AlGe₂Ru₃ (Cmmm) by r2SCAN → principal component of the electric field gradient at the aluminum site -0.81 ×10²¹ V/m², Al-site field-gradient asymmetry parameter 0.75, size of the Al NMR quadrupolar coupling CQ 2.86 MHz, maximum aluminum nuclear quadrupole resonance (NQR) frequency 0.790 MHz, principal component of the electric field gradient at the germanium site 1.38 ×10²¹ V/m², Ge-site field-gradient asymmetry parameter 0.03
Mg4SnGe (P4/mmm) by r2SCAN → bulk-to-shear modulus ratio 1.20, longitudinal elastic wave velocity (vl) 5.60 km/s, transverse elastic wave velocity vt 3.52 km/s, vm 3.87 km/s, T_Debye 402 K, minimum phonon thermal conductivity 0.85 W m-1 K-1